tetragonal Sr3Sc2O6 (I4/mmm, No. 139), -2.4% (001) biaxial strain by DFT (PBEsol) → calculated band-gap energy 2.47 eV
trigonal CSi3 (P-3m1, No. 164) by DFT (PBEsol) → D(E) averaged from about 0.2 eV below to about 0.2 eV above EF 0.211 states/eV per atom, isotropic shear modulus μ (Hill approximation) 63.64 GPa, E_VRH 160.1 GPa, stiffness matrix element C11 157.4 GPa, stiffness matrix element C12 47.09 GPa, stiffness matrix element C13 86.97 GPa
ZrPd3 (Pm-3m), on the lattice of TiPd3 by optPBE-vdW → softest optical mode frequency at q = 0 (negative if unstable) 156.9 cm-1
tetragonal ordered Ta0.5Nb0.5Ru2Rh (P4/mmm, No. 123) by DFT (PBEsol) → resistivity ρ at 300 K 11.9 μΩ-cm
hexagonal Mo3Rh (P63/mmc, No. 194) by DFT (PBEsol) → softest optical mode frequency at q = 0 (negative if unstable) 46.18 cm-1
ZnWN2 (P63/mmc), -1.5% biaxial strain in the (10-10) plane by DFT (r2SCAN) → mean atomic volume 9.7 Å³ per atom
CaHgF4 (P4/mmm) by PET-OMAD-S (machine-learned potential) → B0 88 GPa
rhombohedral ZnMn4S2Te3 (R3m, No. 160) by DFT (LDA) → D(E) averaged from about 0.2 eV below to about 0.2 eV above EF 0.752 states/eV per atom, spin polarisation near the Fermi level -28.47 %, largest local magnetic moment (spin contribution) 4.032 μB